Computed values

Calculations on a C atom (in C2H6N; bonded to 3 H and N; one of 2 alike) of the adsorbed product of the step Ti(NMe2)4 → Ti(NMe2)3* + NMe2* on W(110), with half a layer of O in threefold hollows (2×1) (coverage 0.88 per nm²) with r²SCAN on r²SCAN+rVV10 geometries (remark: the product may have lower forms) yield a ground-state Bader charge of C of 0.32 e, a C Bader charge (core-hole state, incl. hole charge) of -0.77 e, an increase in the adsorbate's Bader electron population with the core hole (an overestimate of the charge transfer) of 0.47 and a range of initial-state C 1s core-level shifts among like atoms (max − min) of 0.11 eV.
Calculations on a C atom (in C2H5; bonded to 2 H and C, and to Si of the surface) of reacted AlEt3 (split into C4H10AlF (with F from the slab, on F) and C2H5 (on Si)) on β-Si₃N₄(0001) carrying 6.0 F nm⁻² and 6.0 NH nm⁻² (coverage 0.67 × 10¹⁴ cm⁻²) with r²SCAN on r²SCAN+rVV10 geometries (remark: other products may be lower) yield a ground-state Bader charge of C of -0.69 e, a C Bader charge (core-hole state, incl. hole charge) of -1.39 e and an increase in the adsorbate's Bader electron population with the core hole (an overestimate of the charge transfer) of 0.24.
With r²SCAN on r²SCAN+rVV10 geometries, we obtain for a C atom (in CO; bonded to O, and to Al of the surface; one of 2 alike) of the adsorbed product of the step W(CO)5* → W(CO)4* + CO* (earlier: W(CO)6 dissociates at its bond to CO) on uncovered (111) face of aluminum (coverage 0.91 × 10¹⁴ cm⁻²) (remark: the product may have lower forms) a ground-state Bader charge of C of 0.65 e, a C Bader charge (core-hole state, incl. hole charge) of -0.03 e, an increase in the adsorbate's Bader electron population with the core hole (an overestimate of the charge transfer) of 1.09 and a range of initial-state C 1s core-level shifts among like atoms (max − min) of 0.07 eV.
Calculations on a C atom (in C3H8N; bonded to 3 H and N) of the adsorbed product of the step Hf(NEtMe)4 → Hf(NEtMe)3* + NEtMe* on bare α-quartz SiO2(0001), closed by siloxane bridges (coverage 0.70 per nm²) with r²SCAN on r²SCAN+rVV10 geometries (remark: the product may have lower forms) yield a ground-state Bader charge of C of 0.25 e, a C Bader charge (core-hole state, incl. hole charge) of -0.79 e and an increase in the adsorbate's Bader electron population with the core hole (an overestimate of the charge transfer) of 0.12.
With r²SCAN on r²SCAN+rVV10 geometries, we obtain for a C atom (in C9H21O3Ti; bonded to H, O and 2 C; one of 3 alike) of reacted Ti(OiPr)4 (split into C9H21O3Ti (on O and Zr) and C3H7O (on Zr)) on clean monoclinic ZrO₂(1̄11) surface (coverage 0.56 × 10¹⁴ cm⁻²) (remark: other products may be lower) a ground-state Bader charge of C of 0.50 e, a C Bader charge (core-hole state, incl. hole charge) of -0.57 e, an increase in the adsorbate's Bader electron population with the core hole (an overestimate of the charge transfer) of 0.19 and a range of initial-state C 1s core-level shifts among like atoms (max − min) of 0.10 eV.
Calculations on a C atom (bonded to H and 2 O) of intact adsorbed HCOOH on monoclinic HfO₂ with a fluorinated (001) face carrying bridging fluorine at an areal density of 7.6 nm⁻² (coverage 0.95 × 10¹⁴ cm⁻²) with r²SCAN on r²SCAN+rVV10 geometries (remark: one of several forms of this termination; the surface is metastable, as it has a lower form; less sure, as electrons probably drifted into a level that the hole pulls down) yield a C Bader charge (core-hole state, incl. hole charge) of 0.56 e and an increase in the adsorbate's Bader electron population with the core hole (an overestimate of the charge transfer) of 0.22.
Calculations on a C atom (bonded to O and 2 C; one of 2 alike) of intact adsorbed hexafluoroacetylacetone (enol) on fluorinated wurtzite ZnO(101̄0) (F coverage 11.9 nm⁻²) (coverage 0.75 × 10¹⁴ cm⁻²) with r²SCAN on r²SCAN+rVV10 geometries (remark: the surface is metastable, as it has a lower form; at best metastable, as a reacted form is lower; a bond of the surface opens; less sure, as electrons probably drifted into a level that the hole pulls down) yield a C Bader charge (core-hole state, incl. hole charge) of -0.26 e and an increase in the adsorbate's Bader electron population with the core hole (an overestimate of the charge transfer) of 0.34.
Calculations on a C atom (in C2H6N; bonded to 3 H and N; C-N 1.46 Å; one of 3 alike) of the adsorbed product of the step Hf(NMe2)3* → Hf(NMe2)2* + NMe2* (earlier: Hf(NMe2)4 dissociates at its bond to NMe2) on clean (100) surface of TiN (coverage 0.86 × 10¹⁴ cm⁻²) with r²SCAN on r²SCAN+rVV10 geometries (remark: the program warned about the relaxation's electronic state; the product may have lower forms) yield a ground-state Bader charge of C of 0.43 e, a C Bader charge (core-hole state, incl. hole charge) of -0.74 e, an increase in the adsorbate's Bader electron population with the core hole (an overestimate of the charge transfer) of 0.60 and a range of initial-state C 1s core-level shifts among like atoms (max − min) of 0.26 eV.